Calculated properties

At the GGA-PBEsol level, a neutral N vacancy (site 2 of 3) in Hf2MoN3 [P-6m2] (48-atom cell) shows a density of states within about 0.4 eV of the Fermi energy of 0.499 states/eV per atom.
At the r2SCAN+SOC level, arsenic incorporated on the germanium sublattice (AsGe) in GaGeSb [P3̄m1] (1 in 8) shows a density of states within about 0.4 eV of the Fermi energy of 0.130 states/eV per atom.
According to GGA-PBEsol, a neutral vacant aluminum site (VAl) in Ag₄Zn₂Al [Cmmm] (28-atom cell) has a density of states within about 0.4 eV of the Fermi energy of 0.301 states/eV per atom.
According to r2SCAN meta-GGA, Ti₄TaV₃Si₈ [Pmm2] has a density of states within about 0.4 eV of the Fermi energy of 0.562 states/eV per atom.
According to HSE06 hybrid DFT, Ti3In [Fm-3m] has a density of states within about 0.4 eV of the Fermi energy of 0.559 states/eV per atom, a spin polarization near EF of -15.78 % and a highest spin magnetic moment among all atomic sites of 1.744 μ_B.
At the HSE06 hybrid DFT level, a neutral Ga vacancy (site 6 of 8) in Ga8As3Sb5 [P1] (32-atom cell) shows a density of states within about 0.4 eV of the Fermi energy of 0.191 states/eV per atom.
According to vdW-DF, a neutral vacant titanium site (VTi) (site 1 of 3) in Ti₃CrAl₂C₂ [P3m1] (32-atom cell) has a density of states within about 0.4 eV of the Fermi energy of 0.527 states/eV per atom, a spin polarization near EF of 3.10 % and a highest spin magnetic moment among all atomic sites of 0.909 μ_B.
According to GGA-PBEsol, tantalum incorporated on the molybdenum sublattice (TaMo) in Mo₃Ni [Pm3̄n] (1 in 24) has a density of states within about 0.4 eV of the Fermi energy of 1.085 states/eV per atom.
According to HSE06 hybrid DFT, germanium incorporated on the copper sublattice (GeCu) in CuO [P4₂/mmc] (1 in 16) has a density of states within about 0.4 eV of the Fermi energy of 0.348 states/eV per atom.
According to HSE06+D3(BJ), a neutral vacant selenium site (VSe) (site 1 of 4) in TaPt₂S₂Se₄ [P3m1] (36-atom cell) has a density of states within about 0.4 eV of the Fermi energy of 0.253 states/eV per atom.
According to r2SCAN meta-GGA, Zn substituting for Au (next to 6 Bi and 2 Cu) in Au2Cu4Sn3Bi3 [P3m1] (1 in 6) has a density of states within about 0.4 eV of the Fermi energy of 0.399 states/eV per atom.
According to r2SCAN+SOC, YPd₄Al₃ [R3̄m] has a density of states within about 0.4 eV of the Fermi energy of 0.384 states/eV per atom.
According to r2SCAN+rVV10, a neutral Ni vacancy in Y2IrNi [Fm-3m] (32-atom cell) has a density of states within about 0.4 eV of the Fermi energy of 0.506 states/eV per atom.
According to HSE06 hybrid DFT, germanium incorporated on the gold sublattice (GeAu) in Nb₃Au₂ [I4/mmm] (1 in 10) has a density of states within about 0.4 eV of the Fermi energy of 0.447 states/eV per atom.
At the r2SCAN meta-GGA level, neutral antisite zirconium on the tin sublattice (ZrSn) in Zr₆RhSn [Pm3̄] (32-atom cell) shows a density of states within about 0.4 eV of the Fermi energy of 1.145 states/eV per atom.
According to optB86b-vdW, nickel incorporated on the ruthenium sublattice (NiRu) in RuN₂ [Pnnm] (1 in 8) has a density of states within about 0.4 eV of the Fermi energy of 0.462 states/eV per atom.
At the DFT-LDA level, boron incorporated on the carbon sublattice (BC) in Ge₃SiC [C2/m] (1 in 6) shows a density of states within about 0.4 eV of the Fermi energy of 0.125 states/eV per atom.
According to HSE06 hybrid DFT, mercury incorporated on the zinc sublattice (HgZn) in MgPd₉Zn₂ [P4/mmm] (1 in 8) has a density of states within about 0.4 eV of the Fermi energy of 0.637 states/eV per atom.
According to r2SCAN meta-GGA, a neutral vacant scandium site (VSc) (14-fold site) in Sc₄ZrO [P1̄] (36-atom cell) has a density of states within about 0.4 eV of the Fermi energy of 1.060 states/eV per atom.
According to r2SCAN meta-GGA, indium incorporated on the silicon sublattice (InSi) in Fe₃Al₂Si [P3̄m1] (1 in 9) (remark: doubtful) has a density of states within about 0.4 eV of the Fermi energy of 0.533 states/eV per atom, a spin polarization near EF of -27.03 %, a total magnetic moment per cell of 16.21 μ_B and a highest spin magnetic moment among all atomic sites of 1.831 μ_B.
According to HSE06+D3(BJ), a neutral Se vacancy (site 2 of 2) in VSe2 [P63/mmc] (36-atom cell) has a density of states within about 0.4 eV of the Fermi energy of 0.124 states/eV per atom, a spin polarization near EF of 65.89 %, a total magnetic moment per cell of 14.24 μ_B and a highest spin magnetic moment among all atomic sites of 1.860 μ_B.
At the r2SCAN-L level, La2RuNi3 [R-3m] shows a density of states within about 0.4 eV of the Fermi energy of 0.795 states/eV per atom.
At the r2SCAN+SOC level, Hf3Zr3FeBi2 [P31m] shows a density of states within about 0.4 eV of the Fermi energy of 0.847 states/eV per atom.
According to BEEF-vdW, PdFe3CuNi2 [P1] has a density of states within about 0.4 eV of the Fermi energy of 0.848 states/eV per atom, a spin polarization near EF of -63.37 % and a highest spin magnetic moment among all atomic sites of 2.759 μ_B.
According to r2SCAN meta-GGA, TaRhAl₂ [P4/mmm] has a density of states within about 0.4 eV of the Fermi energy of 0.301 states/eV per atom.
According to r2SCAN+D3(BJ)-ATM+SOC, zinc incorporated on the copper sublattice (ZnCu) in ZrRhCuSi₂ [I4̄m2] (1 in 5) has a density of states within about 0.4 eV of the Fermi energy of 0.388 states/eV per atom.
According to DFT-LDA, Hf₅Se₄ [I4/m] has a density of states within about 0.4 eV of the Fermi energy of 0.516 states/eV per atom.
At the optPBE-vdW level, Sc₆RuTe₂ [P31m] shows a density of states within about 0.4 eV of the Fermi energy of 0.996 states/eV per atom.
According to r2SCAN+rVV10, ZrIrNi [P21/m] has a density of states within about 0.4 eV of the Fermi energy of 0.718 states/eV per atom.
At the WC level, copper incorporated on the silver sublattice (CuAg) in Ag₄Zn [C2/m] (1 in 24) shows a density of states within about 0.4 eV of the Fermi energy of 0.270 states/eV per atom.
According to r2SCAN meta-GGA, zinc incorporated on the copper sublattice (ZnCu) in CaMg₂Cu₂ [I4/mmm] (1 in 10) has a density of states within about 0.4 eV of the Fermi energy of 0.451 states/eV per atom.
At the rev-vdW-DF2 level, Rh3In2S2 [R-3m] shows a density of states within about 0.4 eV of the Fermi energy of 0.465 states/eV per atom.